DFT results

| formula | case | theory | remark | result |
|---|---|---|---|---|
| Ir(hfac)(CO)2(ads) → Ir(CF3C(O)CC(CF3)O)(CO)2(ads) + H(ads) on Ir(111) bearing 5.6 NH per square nanometre | 1.61 nm² cell, hfac: hexafluoroacetylacetonate | harmonic transition-state theory on RPBE//rev-vdW-DF2 | the layer rearranges into a lower form than its reference; the layer has a lower arrangement that the search missed; the barrier may be too high, as the path starts above the reactants' lowest state; counts from the reactant's rearranged layer; the top may be too high, as its layer is in a higher form than the reactant's; the search may have missed a lower arrangement of the layer; may be too fast, as any rise to the separated fragments isn't counted | log₁₀ of the forward rate constant kf (s⁻¹) at 200 °C -14.8; log₁₀ of the forward rate constant kf (s⁻¹) at 300 °C -10.0; log₁₀ of the forward rate constant kf (s⁻¹) at 400 °C -6.6 |
| reaction CH3CH2OH* → CH2CH2OH* + H* on Mo(110) with 1.1 toluene per nm² preadsorbed | 1.75 nm² cell | harmonic transition-state theory on RPBE//rev-vdW-DF2 | - | log₁₀ of the forward rate constant kf (s⁻¹) at 200 °C 2.9; log₁₀ of the forward rate constant kf (s⁻¹) at 300 °C 4.5; log₁₀ of the forward rate constant kf (s⁻¹) at 400 °C 5.6; log₁₀(k_−1/s⁻¹), reverse step, per site with θ = 1 for each reacting adsorbate, T = 300 °C 2.9 |